Simulation summary

r2SCAN run on 4H-SiC (space group P63mc), Be on Si's site next to Cl on C's site finished: E_rel (lowest found at r = 3.61 Å, q = +1, zero at the nearest pair) = 2.13 eV
r2SCAN run on MnP-type cobalt monophosphide(001) slab, terminated by P over Co finished: E_surf = 1.27 J/m^2
r2SCAN+rVV10 run on orthorhombic caesium calcium iodide(100) slab, terminated by 2 I over Cs finished: filled surface-state position with respect to the VB maximum = 0.37 eV, average surface stress (fxx + fyy)/2 (positive in tension) = 0.1 N/m
HSE06 run on PdP2O6 (space group Pmna), (210) surface, ending in half a plane of O over PO, from the bulk band edges finished: ionisation energy = 9.18 eV
HSE06 run on Ba₂Lu₂O₅(110) slab (space group Ima2, no. 46), terminated by half a plane of Lu over BaO, from the bulk band edges finished: EA = -0.02 eV
r2SCAN with HSE06 band edges run on LaTmO₃ (space group Pnma, no. 62), Vac(O), crystallographic site 4c, frac. coords. [0.45, 0.25, 0.62] (remark: further charges may be stable) finished: no-phonon line energy for hole trapping by the defect in charge state +1 = 3.24 eV, relaxation energy for hole capture in charge state +1 = 0.92 eV, average vibrational quantum for hole capture by a center of charge +1 = 45 meV, lower bound on the HR factor for hole capture at charge +1 = 20.6, classical barrier height Eb for nonradiative h⁺ capture at q = +1 = 1.46 eV, photoluminescence peak energy for radiative recombination of a valence-band hole with the defect in charge state +1 = 2.32 eV
r2SCAN with HSE06 band edges run on Ba₂MgMoO₆ (space group Fm3̄m, no. 225), Vac(Mo) finished: number of unpaired electrons (q = -2) = 0.00, number of unpaired electrons (q = -5) = 1, number of unpaired electrons (q = -6) = 0.00
r2SCAN+rVV10 with HSE06 band edges run on CsTmZnSe₃ (space group Cmcm, no. 63), Vac(Tm), under the most favorable growth conditions for the defect (remark: further charges may be stable) finished: defect formation energy at mid-gap = 1.03 eV
HSE06 run on monoclinic zirconium oxide, Hᵢ-Al(Zr) complex finished: Eb (> 0 is attractive) for Al(Zr)⁰ + Hᵢ¹⁺ ⇌ (Al(Zr)-Hᵢ)¹⁺ = 0.40 eV, Eb (> 0 is attractive) for Al(Zr)¹⁻ + Hᵢ¹⁺ ⇌ (Al(Zr)-Hᵢ)⁰ = 0.78 eV, Eb (> 0 is attractive) for Al(Zr)¹⁻ + Hᵢ¹⁻ ⇌ (Al(Zr)-Hᵢ)²⁻ = 0.09 eV
r2SCAN with HSE06 band edges run on Pb2ZrTiO6 (space group R3m), Sb on Ti's site finished: number of unpaired electrons (q = +1) = 0.00, number of unpaired electrons (q = 0) = 1
r2SCAN with HSE06 band edges run on gamma-tellurium(IV) oxide, Al(Te) (remark: further charges may be stable) finished: no-phonon line energy for hole trapping by the defect in charge state -3 = 3.41 eV, relaxation energy for hole capture in charge state -3 = 1.10 eV, average vibrational quantum for hole capture by a center of charge -3 = 37 meV, classical barrier height Eb for nonradiative h⁺ capture at q = -3 = 1.20 eV, photoluminescence peak energy for radiative recombination of a valence-band hole with the defect in charge state -3 = 2.31 eV, photoluminescence linewidth at 300 K for recombination of a valence-band hole with the defect in charge state -3 = 0.61 eV
r2SCAN+rVV10 run on titanium triselenide (TiSe₃) (space group P2₁/m, no. 11), (100) slab, terminated by Se over Ti finished: average surface stress (fxx + fyy)/2 (positive in tension) = 0.1 N/m
r2SCAN with HSE06 band edges run on dolomite-type CaSn(BO₃)₂, Sb(Sn) finished: photoluminescence linewidth at 300 K for recombination of a valence-band hole with the defect in charge state -1 = 0.79 eV
r2SCAN run on Ti₂MoSn(001) slab (space group P4/mmm, no. 123), terminated by Ti over Mo and, on the other side, terminated by Sn over Ti finished: average surface energy = 1.67 J/m^2, isotropic part of the mean tensile surface stress = 3.7 N/m
r2SCAN+rVV10 run on CuAuBr4 (space group C2/c) finished: monolayer IP = 6.17 eV, electron affinity of the monolayer = 5.78 eV, overall nucleus-to-nucleus thickness of the 2D sheet = 3.10 Å, centre-to-centre layer separation in the crystal = 6.09 Å, closest atomic contact between neighboring layers = 3.60 Å
r2SCAN with HSE06 band edges run on Mg₂HgCdS₄ (space group I4̄2m, no. 121), Hᵢ, under the most favorable growth conditions for the defect finished: formation energy in the +1 charge state with the Fermi level at the valence band maximum = -0.25 eV, formation energy in the -1 charge state with the Fermi level at the valence band maximum = 4.26 eV
HSE06 run on SrTiN₂ (space group P4/nmm, no. 129), Hᵢ finished: (1+/0) thermodynamic transition level above the valence band edge = 1.96 eV, donor ionization energy (1+/0) = 0.00 eV
r2SCAN run on Sc₄GeSe₃ (space group I4/mmm, no. 139) finished: mean atomic volume = 20.5 Å3/atom
r2SCAN run on As₀.₃₆₇Ga₀.₆₃₃P (space group F4̄3m, no. 216), random substitutional alloy (remark: The cell didn't keep the structure that is given, since its atoms moved up to 0.9 Å from their sites and it was strained by 7%, so its values are those of a distorted form) finished: avg. interatomic distance for bonded Ga–P pairs = 2.38 Å, avg. interatomic distance for bonded As–P pairs = 2.53 Å
DD-RSH-CAM run on B-tantalum(V) oxide, Mgᵢ (remark: further charges may be stable) finished: photoluminescence linewidth at 300 K for recombination of a valence-band hole with the defect in charge state +1 = 0.65 eV
r2SCAN+rVV10 run on SiS2 (space group P21/c), (001) surface, ending in 2 S over S finished: energy per unit area to cleave the crystal = 11.7 meV Å⁻², average surface stress (fxx + fyy)/2 (positive in tension) = -0.1 N/m
HSE06 run on m-hafnium dioxide, Y(Hf)-Ti(Hf) complex (remark: the host may rearrange around Ti_Hf–Y_Hf(+1)) finished: (1+/0) thermodynamic transition level above the valence band edge = 0.25 eV, donor ionization energy (1+/0) = 5.43 eV
r2SCAN+rVV10 run on BaAuScTe3 (space group P21/m), (100) surface, ending in Au over Te finished: surface relaxation Δz of the outer Au atoms (relative to the slab center, outward positive) = -0.77 Å
r2SCAN run on CaPt₃Ga₂(202̄1) slab (space group P6/mmm, no. 191), terminated by Ga over 3 Pt finished: E_vac − EF = 4.68 eV